Computed values

Calculations on chromium rhenium oxide (CrReO4) [P-43m] with MACE-MPA-0 (machine-learned potential) yield a bulk modulus of 55 GPa.